Computed values

ZrIBr [R-3]; r2SCAN+rVV10; crystal density 5.25 g/cm3; energy relative to competing phases 77 meV/atom; E_coh 4.18 eV per atom; Fermi-level density of states 0.00 per eV per atom
CuGaSi2P4 [I-42m]; r2SCAN+rVV10; crystal density 3.57 g/cm3; energy relative to competing phases 12 meV/atom; E_coh 4.19 eV per atom
Ba12Ho7AlO24 [P-1]; HSE06; crystal density 7.07 g/cm3; energy relative to competing phases 36 meV/atom
LuCr2Al4 [I4/mmm]; r2SCAN; crystal density 5.55 g/cm3; energy relative to competing phases 72 meV/atom; E_coh 3.96 eV per atom; Fermi-level density of states 0.37 per eV per atom
CBr3F (tribromofluoromethane) [Pnma]; r2SCAN+rVV10; crystal density 3.56 g/cm3; energy relative to competing phases 198 meV/atom; E_coh 2.92 eV per atom
UMnCN [Pnma]; r2SCAN+rVV10; crystal density 11.42 g/cm3; energy relative to competing phases 59 meV/atom; E_coh 6.25 eV per atom; Fermi-level density of states 0.73 per eV per atom
colquiriite-type LiCaCrF6; r2SCAN; crystal density 3.23 g/cm3; energy relative to competing phases -18 meV/atom; E_coh 4.91 eV per atom
MnV2O6 (manganese metavanadate) [C2/c]; r2SCAN+U; crystal density 3.32 g/cm3; energy relative to competing phases -22 meV/atom
PbSiF6 [R-3m]; r2SCAN+rVV10; crystal density 6.13 g/cm3; energy relative to competing phases -75 meV/atom; E_coh 4.86 eV per atom
ScTa3N3 [P6_3mc], without spin polarization; r2SCAN; crystal density 12.60 g/cm3; E_coh 7.45 eV per atom; Fermi-level density of states 0.382 per eV per atom
(SeCl3)(SO3Cl) [R-3]; r2SCAN+D4; crystal density 2.54 g/cm3; energy relative to competing phases 40 meV/atom
Tl2Au2SnS4 [Ibam]; r2SCAN+rVV10; crystal density 7.70 g/cm3; E_coh 3.45 eV per atom
CaEu3MgTe5 [R3m]; r2SCAN; crystal density 5.83 g/cm3; energy relative to competing phases 38 meV/atom; E_coh 3.91 eV per atom; Fermi-level density of states 0.07 per eV per atom
LiRh2Si2 [P4/mbm]; PBE; crystal density 6.55 g/cm3; energy relative to competing phases -44 meV/atom; E_coh 5.19 eV per atom; Fermi-level density of states 0.24 per eV per atom
hexagonal cobalt(II) selenide; r2SCAN; crystal density 7.31 g/cm3; energy relative to competing phases 85 meV/atom; E_coh 3.85 eV per atom; Fermi-level density of states 0.51 per eV per atom; vs measured: density 7.65 g/cm³ (NiAs type), cohesive energy 721 kJ/mol (heats of formation)
Sr2CoO3Cl [Pmmn]; r2SCAN+rVV10; crystal density 4.93 g/cm3; energy relative to competing phases 10 meV/atom; E_coh 5.16 eV per atom